RPBE//rev-vdW-DF2 run on cyclo[CH2CH2CH2CH2CHCH] adsorbed on Mo(110) (remark: the same calculation in rev-vdW-DF2 missed its lab check) finished: adsorption energy (negative if bound) = -0.34 eV, formation energy (against CH4(g) and H2(g)) = 5.69 eV
rev-vdW-DF2 run on fluorine adatom on iodine-precovered rhodium (111) (4.0 × 10¹⁴ I atoms/cm²), surface cell area 1.01 nm² (remark: this method missed its lab check on clean surfaces) finished: adsorption energy (negative if bound) = -3.81 eV, change in adsorption energy from the clean surface (positive if weaker) = -0.04 eV
r²SCAN+rVV10 run on SiH(NMe2)3 adsorbed on β-Si3N4(0001) with 6.0 OH and 6.0 NH per nm², coverage 0.67 per nm², intact (remark: not checked against measurements; the surface is metastable, as it has a lower form) finished: adsorption energy (negative if bound) = -0.95 eV
rev-vdW-DF2//r²SCAN+rVV10 run on TaF5 on Si(100)-(2×1) with each dimer atom capped by a single H, coverage 0.85 × 10¹⁴ cm⁻², molecular state (remark: not checked against measurements; counts from the monomer, though the vapour can be largely dimers) finished: adsorption energy (negative if bound) = -0.47 eV
r²SCAN+rVV10 run on hexafluoroacetylacetone (enol) adsorbed on bare TiN(100), coverage 0.86 per nm², intact (remark: this method missed its lab check; at best metastable, as a reacted form is lower in r2SCAN+rVV10) finished: adsorption energy (negative if bound) = -3.35 eV
HSE06-D3//r²SCAN+rVV10 run on Si(NCO)4 on hydroxylated α-cristobalite SiO2(101) with 4.9 Q3 silanols per nm², coverage 0.61 × 10¹⁴ cm⁻², molecular state (remark: the same calculation in r2SCAN+rVV10 missed its lab check) finished: adsorption energy (negative if bound) = -0.95 eV
HSE06-D3//r²SCAN+rVV10 run on HF adsorbed on fluorinated α-Al2O3(1-102), with 8.2 terminal F and 8.2 bridging F per nm², coverage 0.82 per nm², intact (remark: not checked against measurements; partly dissociated, with a bond stretched by over 18%; the surface is metastable, as it has a lower form; a bond of the surface opens) finished: adsorption energy (negative if bound) = -1.30 eV
RPBE-D3//r²SCAN+rVV10 run on aniline adsorbed on a free monolayer of WS2, coverage 0.72 per nm², intact (remark: not checked against measurements) finished: adsorption energy (negative if bound) = -0.69 eV
rev-vdW-DF2//r²SCAN+rVV10 run on BF3 adsorbed on bare Si0.5Ge0.5(100), with buckled dimers (p(2×2)), coverage 0.82 per nm², intact (remark: the same calculation in r2SCAN+rVV10 missed its lab check; one random arrangement of the alloy; at best metastable, as a reacted form is lower in r2SCAN+rVV10) finished: adsorption energy (negative if bound) = -0.25 eV
optB88-vdW//rev-vdW-DF2 run on atomic F adsorbed on Ir(111) (remark: the same calculation in rev-vdW-DF2 missed its lab check) finished: adsorption energy (negative if bound) = -3.62 eV, formation energy (against HF(g) and H2(g)) = 0.18 eV
RPBE-D3//r²SCAN+rVV10 run on SiMe3(NHSiMe3) adsorbed on a free monolayer of h-BN, coverage 0.74 per nm², intact (remark: not checked against measurements) finished: adsorption energy (negative if bound) = -0.51 eV
rev-vdW-DF2//r²SCAN+rVV10 run on SiH4/monoclinic ZrO2(001) adsorption system, bare surface, coverage 0.93 × 10¹⁴ cm⁻², molecular state (remark: not checked against measurements; the surface is metastable, as it has a lower form; at best metastable, as a reacted form is lower in r2SCAN+rVV10; a bond of the surface opens) finished: adsorption energy (negative if bound) = -1.20 eV